With r2SCAN meta-GGA, we obtain for Sc₃TiNi₂ [Fd3̄m] a net magnetic moment of 0.00 μB per atom.

With DFT (PBE), we obtain for CsGaTe₂ [C2] a formation energy of -0.71 eV per atom.

With r2SCAN meta-GGA, we obtain for SrRh₂Ge [R3̄m] a volume of 18.4 Å³ per atom.

With DFT (PBEsol), we obtain for Li₆Sb₄S₉ [C2/m] a formation energy of -0.75 eV per atom.